Simulation summary

tetragonal AISe
functional: SevenNet-l3i5 (machine-learned potential)
highest zone-center phonon frequency of the computed cell: 192.5 cm^-1

rhombohedral nickel monoxide in R-3m, no. 166, -1% uniaxial strain along [1-100]
functional: PET-OMat-S (machine-learned potential)
highest zone-center phonon frequency of the computed cell: 527.2 cm^-1
strain energy per atom: 0.681 meV per atom
stress along the uniaxial loading direction (positive for tension): -2.270 GPa

tetragonal magnesium monosulfide in P4_2/mnm, no. 136, at 4 GPa
functional: PBEsol
highest zone-center phonon frequency of the computed cell: 417.3 cm^-1

orthorhombic strontium titanium oxide in Imma, no. 74
functional: r2SCAN
highest zone-center phonon frequency of the computed cell: 835.6 cm^-1

tetragonal CdSiN2 in I-42d, no. 122
functional: LDA
highest zone-center phonon frequency of the computed cell: 917.3 cm^-1

monoclinic Al7GaP3As4Sb in Pm, no. 6
functional: HSE06
highest zone-center phonon frequency of the computed cell: 436.8 cm^-1
Ga8P3As4Sb–Al8P3As4Sb mixing energy (Pm endmembers as reference): 1.853 meV per atom

monoclinic Cs2KH6N3 in Cm, no. 8
functional: HISS+SOC
highest zone-center phonon frequency of the computed cell: 3589 cm^-1

CsBrCl in C2/m
functional: PBEsol
highest zone-center phonon frequency of the computed cell: 242.8 cm^-1

monoclinic NbTa2C3 in C2/m, no. 12
functional: PET-OMAD-S (machine-learned potential)
highest zone-center phonon frequency of the computed cell: 689.0 cm^-1

rhombohedral Fr4ZnAsP in R3m, no. 160
functional: HSE06
highest zone-center phonon frequency of the computed cell: 378.8 cm^-1
Fr4ZnP2–Fr4ZnAs2 mixing energy (R-3m endmembers as reference): 0.633 meV per atom

triclinic In2GaAs2Sb in P1, no. 1
functional: PET-OMAD-S (machine-learned potential)
highest zone-center phonon frequency of the computed cell: 239.7 cm^-1

BaMgSO in P21/m, on the lattice of BaMnSO
functional: r2SCAN
highest zone-center phonon frequency of the computed cell: 674.9 cm^-1